First-principles data

Crystal & Space group & System & Theory & Remark & Result \\
\hline
Al₅Ba₄GaSr & P6̄m2, #187 & - & HSE03 & - & N(E) within ~0.4 eV of EF 0.583 states/eV per atom \\
C14 Laves phase Na2Ba & P63/mmc & neutral Na vacancy (site 1 of 2), 36-atom cell & DFT (PBEsol) & - & N(E) within ~0.4 eV of EF 0.854 states/eV per atom \\
NTi₃Zr & Pm3̄m, #221 & neutral Ti vacancy (V_Ti), 40 atoms per supercell & HSE06 hybrid DFT & - & N(E) within ~0.4 eV of EF 0.708 states/eV per atom \\
Al₄CoCuNi₂ & P4mm, #99 & neutral Ni antisite on the Al site (Ni_Al) (next to 6 Al, 4 Cu and 4 Ni), 32 atoms per supercell & DFT (PBEsol) & - & N(E) within ~0.4 eV of EF 0.451 states/eV per atom; spin polarization near the Fermi level 4.50 %; largest single-site spin moment (m_max) 0.401 μ_B \\
S₂Ta & - & N-on-S substitution (N_S) in a sheet, 4.17% N-doped & HSE06 hybrid DFT & - & N(E) within ~0.4 eV of EF 0.215 states/eV per atom \\
Mg3Ru3Ga2B & P31m & Mn substituting for Mg, 1 in 9 & r2SCAN meta-GGA & - & N(E) within ~0.4 eV of EF 0.491 states/eV per atom; spin polarization near the Fermi level 5.36 %; net spin magnetic moment per cell 3.98 μ_B; largest single-site spin moment (m_max) 3.619 μ_B \\
Ti3Mo4RuN8 & Cm & - & DFT (PBEsol) & - & N(E) within ~0.4 eV of EF 0.360 states/eV per atom \\
Al₁₂V & Im3̄, #204 & - & DFT-LDA & - & N(E) within ~0.4 eV of EF 0.513 states/eV per atom \\
K2NiF4-type O₄RuSr₂ & - & Ca-on-Ru substitution (Ca_Ru), 1 of 5 replaced & DFT-LDA & doubtful: the average over energy may be far from the value at the Fermi level itself, and can even change the other way & N(E) within ~0.4 eV of EF 0.457 states/eV per atom \\
Ag₅CuSc₆ & Immm, #71 & neutral interstitial O atom (Oᵢ), 24 atoms per supercell & DFT (PBEsol) & - & N(E) within ~0.4 eV of EF 0.816 states/eV per atom \\
AgCu₃Sb₄Sr₂ & P4̄m2, #115 & neutral Cu antisite on the Sb site (Cu_Sb) (site 3 of 3), 40 atoms per supercell & r2SCAN meta-GGA & - & N(E) within ~0.4 eV of EF 0.285 states/eV per atom \\
CoIrScTi & F4̄3m, #216 & neutral Ir vacancy (V_Ir), 32 atoms per supercell & DFT (PBEsol) & - & N(E) within ~0.4 eV of EF 0.693 states/eV per atom; spin polarization near the Fermi level 16.94 %; net spin magnetic moment per cell 4.981 μ_B; largest single-site spin moment (m_max) 1.018 μ_B \\